First-principles data

Crystal  Symmetry  System  Functional  Remark  Formation energy per atom [eV atom⁻¹]
Cd5S3SeTe  R3m  -  DFT (PBE)  doubtful: it includes the strain energy of another functional's geometry  -0.55
W3NbSe2Te6  Pm  sheet, 1 layer  PBE+D3(BJ)  -  -0.18
Ge3Sn3N8  P-6  -  DFT (PBEsol)  -  0.07
TaTiGe2Si2  F222, no. 22  -  DFT (LDA)  doubtful: it includes the strain energy of another functional's geometry  -0.49
MoWTe4  C2/m  sheet, 1 layer  PET-OMAD-S (machine-learned potential)  doubtful: it includes the strain energy of another functional's geometry  -0.12
Ni6FePt  Fm-3m, no. 225  -  PET-OMat-S (machine-learned potential)  -  -0.07
B6P5N  P31m, no. 157  -  PBEsol+D3  doubtful: it includes the strain energy of another functional's geometry  -0.51
Cs4PbCl6  R-3c  -  PW91  doubtful: it includes the strain energy of another functional's geometry  -1.86
Ga2InSc2N5  Imm2, no. 44  -  DFT (PBEsol)  -  -0.84
Ga2ScAlSe6  R3  -  DFT (PBE)  -  -0.80
Ca15Sr2Ba  C2/m, no. 12  -  DFT (r2SCAN)  -  0.02
ZnHgSe2  P3m1, no. 156  -  PBE+D3(BJ)  doubtful: it includes the strain energy of another functional's geometry  -0.37